Simulation summary

Crystal  Space group  System  Functional  Remark  Result
orthorhombic TiSi2  Fddd, No. 70  Cl bound to the Ti vacancy, Cl next to 4 Ti and 6 Si, one Si atom moved from its own site to a site of Ti, including the vacancy's formation, Cl taken from Cl2 gas, removed Ti referred to the pure element  r²SCAN+rVV10 on rescaled r²SCAN geometries  not checked against measurements  solution energy without ZPE correction 4.81 eV; ZPE-corrected solution energy (ZPE from r2SCAN) 4.84 eV
organosilicate glass (SiCOH) with 25% of its bridges as Si-CH2-Si (Si32C16O48H32 model)  -  one Cl2 molecule, at one cell's lowest site, centred 3.21 Å from the nearest atom of the undisturbed glass, closest contact Cl to O 2.70 Å  r²SCAN+rVV10  not checked against measurements; the glass is a bond-switching model; for the intact gas, which may also react with the glass  insertion energy (from the gas phase, negative when bound) -0.60 eV; E_sol(with ZPE) − E_sol(without ZPE) 0.02 eV
organosilicate glass (SiCOH) with CH3/Si = 1/3 (Si30C10O55H30 model)  -  one H2O molecule, at one cell's lowest site, centred 2.73 Å from the nearest atom of the undisturbed glass, closest contact H to O 2.15 Å  PBE0-D3(BJ) on r²SCAN+rVV10 geometries  not checked against measurements; the glass is a bond-switching model  insertion energy (from the gas phase, negative when bound) -0.50 eV
WN  Pm-3m  interstitial F, most stable site, F takes a site of N and pushes that atom out, F next to 4 W and 1 N, host N displaced off the lattice sites, F taken from F2 gas  r²SCAN+rVV10 on rescaled r²SCAN geometries  not checked against measurements; the lowest interstitial has a host atom off its site, which may take a high barrier to reach; in the undisturbed crystal it would dissolve less, bind to vacancies much more strongly and perhaps move faster  solution energy without ZPE correction -1.26 eV; ZPE-corrected solution energy (ZPE from r2SCAN) -1.23 eV
lanthanum interstitial in amorphous Si3N4  -  charge +3, Fermi level at mid-gap, mean over cells' lowest sites  HSE06 on r²SCAN geometries  not checked against measurements; a learned potential made the glass; the guest binds to a flaw of the glass in some cells  E_sol (ref. free La atom) -4.92 eV
cubic Ir  Fm-3m, No. 225  Cl–vacancy complex, Cl next to 9 Ir, including the vacancy's formation, Cl taken from Cl2 gas  PBEsol on rescaled r²SCAN geometries  not checked against measurements  solution energy without ZPE correction 4.12 eV; ZPE-corrected solution energy (ZPE from r2SCAN) 4.14 eV
WSi2  I4/mmm  Mo on Si's site, rich limits set by the pure elements or spontaneous vacancies, ignoring other compounds  RPBE on r²SCAN geometries  not checked against measurements; may not be converged with the cell's size  solution energy of Mo under W-rich conditions, relative to bulk Mo 2.96 eV; solution energy of Mo under Si-rich conditions, relative to bulk Mo 3.41 eV
P-doped amorphous SiO2 (PSG) with eight Si atoms for every P atom (simulation cell Si32P4O74)  -  one NO molecule, at one cell's lowest site, centred 3.29 Å from the nearest atom of the undisturbed glass, closest contact O to O 3.08 Å  r²SCAN on r²SCAN+rVV10 geometries  not checked against measurements; the glass is a bond-switching model; the search can miss sites where the gas takes an electron or reacts  insertion energy (from the gas phase, negative when bound) -0.13 eV
tetragonal Mo2N  I41/amd, No. 141  Ni interstitial (Ni(i))  r2SCAN  not checked against measurements; the host's order may not be its lowest; the perfect host can distort, which makes this less sure; a lower, rearranged form of the interstitial may be missing  solution energy of Ni relative to bulk Ni 2.29 eV
cubic AlRh  Pm-3m, No. 221  B interstitial (B(i)), most stable site, B next to 2 Rh and 4 Al, B taken from α-rhombohedral B  PBEsol on rescaled r²SCAN geometries  not checked against measurements  solution energy without ZPE correction 3.87 eV
extra Pb atom in fluorosilicate glass (SiOF) with 7% F  -  charge +2, Fermi level at mid-gap, mean over cells' lowest sites  PBEsol on r²SCAN geometries  not checked against measurements; the glass is a bond-switching model  solution energy referenced to bulk Pb 2.55 eV; E_sol (ref. free Pb atom) -0.80 eV
Al2O3 with an amorphous structure  -  one Ne atom, at one cell's lowest site, centred 2.51 Å from the nearest atom of the undisturbed glass, closest contact Ne to O 2.60 Å  r²SCAN on r²SCAN+rVV10 geometries  not checked against measurements; a learned potential made the glass  insertion energy (from the gas phase, negative when bound) 0.29 eV
tetragonal Al3Ti  I4/mmm, No. 139  Pd dopant on an Al site (Pd(Al)), the lowest of the inequivalent sites, rich limits set by the pure elements or spontaneous vacancies, ignoring other compounds  optB86b-vdW on r²SCAN geometries  not checked against measurements  solution energy of Pd under Ti-rich conditions, relative to bulk Pd -0.73 eV; solution energy of Pd under Al-rich conditions, relative to bulk Pd -0.19 eV
cubic CoSi2  Fm-3m, No. 225  Al dopant on a Si site (Al(Si))  r2SCAN  not checked against measurements  solution energy of Al relative to bulk Al and bulk Si 0.23 eV
a-SiO2 of ordinary density, built by bond switching, containing one interstitial Ga atom  -  charge +2, Fermi level at mid-gap, mean over cells' lowest sites  DD-PBE0 on r²SCAN geometries  not checked against measurements; the glass is a bond-switching model  E_sol (ref. free Ga atom) 0.13 eV
cubic Al2Pt  Fm-3m, No. 225  H interstitial (H(i)), most stable site, H next to 1 Pt, H taken from H2 gas  PBEsol on rescaled r²SCAN geometries  not checked against measurements  solution energy without ZPE correction 0.47 eV; ZPE-corrected solution energy (ZPE from r2SCAN) 0.50 eV
one Ru atom incorporated in the a-SiC:H network with 42% H  -  charge +2, Fermi level at mid-gap, mean over cells' lowest sites  DD-PBE0 on r²SCAN geometries  not checked against measurements; the glass is a bond-switching model  E_sol (ref. free Ru atom) -1.59 eV
copper interstitial in amorphous HfAl2O5  -  charge +1, Fermi level at mid-gap, mean over cells' lowest sites  r²SCAN+rVV10 on r²SCAN geometries  not checked against measurements; a learned potential made the glass; the glass settled further in some cells  solution energy referenced to bulk Cu 0.71 eV; E_sol (ref. free Cu atom) -3.43 eV
extra Ru atom in H-free amorphous silicon oxycarbide with 9% C  -  charge 0, mean over cells' lowest sites  HSE06 on r²SCAN geometries  not checked against measurements; the glass is a bond-switching model  E_sol (ref. free Ru atom) -2.30 eV
cubic RuSi  Pm-3m, No. 221  B interstitial (B(i)), most stable site, B next to 2 Si and 4 Ru, B taken from B2H6 with release of H2  r2SCAN  not checked against measurements  solution energy without ZPE correction 2.90 eV; ZPE-corrected solution energy 2.60 eV
MoN  Pnma  Ti on Mo's site, rich limits set by the pure elements or spontaneous vacancies, ignoring other compounds  RPBE on r²SCAN geometries  not checked against measurements; the perfect host can distort, which makes this less sure  solution energy of Ti under Mo-rich conditions, relative to bulk Ti -2.32 eV; solution energy of Ti under N-rich conditions, relative to bulk Ti -2.76 eV
Si3N4 with an amorphous structure  -  one N2 molecule, at one cell's lowest site, centred 2.43 Å from the nearest atom of the undisturbed glass, closest contact N to Si 2.16 Å  r²SCAN on r²SCAN+rVV10 geometries  not checked against measurements; a learned potential made the glass; for the intact gas, which may also react with the glass  insertion energy (from the gas phase, negative when bound) 1.61 eV
cubic TiRu  Pm-3m, No. 221  Al dopant on a Ru site (Al(Ru)), rich limits set by the pure elements or spontaneous vacancies, ignoring other compounds  RPBE on r²SCAN geometries  not checked against measurements  solution energy of Al under Ru-rich conditions, relative to bulk Al 0.91 eV; solution energy of Al under Ti-rich conditions, relative to bulk Al -0.57 eV
an extra Re atom in amorphous WN  -  relaxed from the largest voids, mean over sites  PBEsol on r²SCAN geometries  not checked against measurements; a learned potential made the glass; the glass settled further at some sites  solution energy referenced to bulk Re 0.51 eV
hexagonal Ti3SiC2  P63/mmc, No. 194  Co interstitial (Co(i))  PBEsol on r²SCAN geometries  not checked against measurements  solution energy of Co relative to bulk Co 0.48 eV
interstitial K atom in hydrogenated amorphous carbon (a-C:H) containing 36 at.% H  -  charge +1, Fermi level at mid-gap, mean over cells' lowest sites  DD-PBE0 on r²SCAN geometries  not checked against measurements; the glass is a bond-switching model; the glass settled further in some cells  E_sol (ref. free K atom) -0.98 eV
Si2N2O with an amorphous structure  -  one Ar atom, at one cell's lowest site, centred 3.21 Å from the nearest atom of the undisturbed glass, closest contact Ar to O 3.23 Å  r²SCAN on r²SCAN+rVV10 geometries  not checked against measurements; a learned potential made the glass  insertion energy (from the gas phase, negative when bound) -0.05 eV
Si28B6P4O75 glass (a borophosphosilicate with Si, B and P in the atomic proportions 14:3:2)  -  one He atom, at one cell's lowest site, centred 2.98 Å from the nearest atom of the undisturbed glass, closest contact He to O 2.98 Å  r²SCAN+rVV10  not checked against measurements; the glass is a bond-switching model  insertion energy (from the gas phase, negative when bound) -0.04 eV; E_sol(with ZPE) − E_sol(without ZPE) 0.01 eV
cubic TaC  Fm-3m, No. 225  B interstitial (B(i)), most stable site, B next to 3 C and 1 Ta, B taken from B2H6 with release of H2  RPBE on rescaled r²SCAN geometries  not checked against measurements  solution energy without ZPE correction 3.88 eV; ZPE-corrected solution energy (ZPE from r2SCAN) 3.59 eV
hydrogenated amorphous carbon (a-C:H, 36 at.% H, C96H54 cell)  -  one Ne atom, at one cell's lowest site, centred 2.71 Å from the nearest atom of the undisturbed glass, closest contact Ne to H 2.72 Å  rev-vdW-DF2 on r²SCAN+rVV10 geometries  not checked against measurements; the glass is a bond-switching model  insertion energy (from the gas phase, negative when bound) -0.12 eV
organosilicate glass (SiCOH) with two methyl groups to three Si (modelled as Si27C18O45H54)  -  one H2O molecule, at one cell's lowest site, centred 2.75 Å from the nearest atom of the undisturbed glass, closest contact H to O 2.10 Å  r²SCAN+rVV10  not checked against measurements; the glass is a bond-switching model  insertion energy (from the gas phase, negative when bound) -0.58 eV; E_sol(with ZPE) − E_sol(without ZPE) 0.06 eV
a-Si:H supercell of composition H12Si108 (hydrogen atomic fraction 10%)  -  one NO molecule, at one cell's lowest site, centred 2.51 Å from the nearest atom of the undisturbed glass, closest contact N to H 2.36 Å  PBE0-D3(BJ) on r²SCAN+rVV10 geometries  not checked against measurements; a learned potential made the glass; the search can miss sites where the gas takes an electron or reacts; for the intact gas, which may also react with the glass  insertion energy (from the gas phase, negative when bound) -0.22 eV